Calculated properties

Tl$_{3}$PuF$_{7}$ (Cm, monoclinic) / r2SCAN+U / mean Bader basin volume (Tl): 30.4 Å³ / mean Bader basin volume (Pu): 16.0 Å³ / mean Bader basin volume (F): 15.8 Å³
Sr2Sc2Sb2S (I4/mmm) / r2SCAN+rVV10 / mean Bader basin volume (Sr): 22.0 Å³ / mean Bader basin volume (Sc): 12.6 Å³ / mean Bader basin volume (Sb): 52.0 Å³ / mean Bader basin volume (S): 24.6 Å³